compound  symmetry  case  theory  remark  smallest-magnitude principal component of A(⁸⁹Y) [MHz]  ⁸⁹Y hyperfine A-tensor eigenvalue of second-largest magnitude [MHz]  largest-magnitude principal value of the ⁸⁹Y hyperfine tensor [MHz]
cubic yttrium oxide  Ia-3, no. 206  V<sub>O</sub>–V<sub>O</sub> pair, charge +1, spin 1/2, about C2 symmetry, nucleus: Y with 4 O at 2.23 to 2.24 Å, with the most spin  HSE06  hardly checked against measurements for such a metal; the orbital term is left out, and may be large; the isotropic part lacks core polarization  4.35  22.1  24.2